Simulation summary

formula, symmetry, functional, remark, formation energy [eV/atom]
CuGaSnTe₄, I4̄, PBEsol, -, -0.17
Hf₂MgZr, P4mm, PET-MAD-S 1.6 (machine-learned potential), -, 0.07
Ru2Cu3, I4/mmm, LDA, -, 0.30
Ba₃OS₂, P3̄m1, LDA, doubtful: it includes the strain energy of another functional's geometry, -2.33
CGe₁₃, I4̄m2, PET-OMAD-S (machine-learned potential), -, 0.18
ordered Sn₀.₅Si₀.₅HfO₄, C2/m, LDA, -, -3.10
ordered MnCo₂Al₁.₅In₁.₅, I4/mmm, HSE06, doubtful, -0.08
Ag2CdGeS2Se2, Fmm2, PBEsol, -, -0.30